At the GGA-PBEsol level, trigonal Nb2W2Mo3C7 (No. 156) shows a C33 of 867.0 GPa, a C44 of 214.2 GPa and a Poisson's ratio νH in the Hill approximation of 0.247. According to HSE, monoclinic Nb2TaV2Al (No. 12) (remark: doubtful: it includes the strain energy of another functional's geometry) has a heat of formation of -0.1 eV atom⁻¹. At the r²SCAN+SOC level, cubic Ti6In2N(111) surface (No. 225) (9.5 Å thin film) shows a work function φ of 4.6 eV. According to LDA, rhombohedral CaSbF6 (No. 148) (remark: doubtful: the cells may differ in a second way, such as a distortion that only some of them made, so their differences needn't come from the stated change) has a N(E) within ~0.2 eV of EF of 0.562 states/eV per atom. At the r²SCAN level, a neutral V_Si center (site 6 of 8) in triclinic ordered Si0.5Ge0.3125Sn0.1875 (No. 1) (supercell of 32 atoms) shows a N(E) within ~0.4 eV of EF of 0.160 states/eV per atom. According to HSE, monoclinic In6P2As3Sb (No. 10) has a N(E) within ~0.4 eV of EF of 0.388 states/eV per atom. According to SevenNet-0 (machine-learned potential), tetragonal Y2RuNi (No. 123) has a lowest zone-center optical phonon frequency (negative if imaginary) of 90.68 cm⁻¹. According to PBEsol+SOC, tetragonal WFe2Ni (No. 119) has a net spin moment of 0.7 Bohr magnetons per atom. According to rVV10, a neutral V_Se center in trigonal Nb2Pt3S8Se2 (No. 164) (supercell of 45 atoms) has an average outward displacement of the defect's nearest neighbors of -0.073 Å and a maximum change in position of a host atom of 0.290 Å. At the PBEsol+DMFT level, RuCo4Al5 (Cmmm) shows a largest screened d-shell local moment in the paramagnetic phase of 0.104 μ_B, a maximum instantaneous local moment of a d shell of 1.327 μ_B and a QP mass enhancement of 1.335. At the HSEsol level, monoclinic Ti3MoN2(100) surface (No. 12) (8.5 Å thin film) shows a computed energy gap of 0.0 eV. At the HSE level, trigonal IrRhCoCu(11-20) surface (No. 156) (5.3 Å thin film) shows a N(E) within ~0.2 eV of EF of 0.291 states/eV per atom, a spin polarization P close to the Fermi level of -24.49 % and a largest single-site spin moment (m_max) of 2.348 μ_B.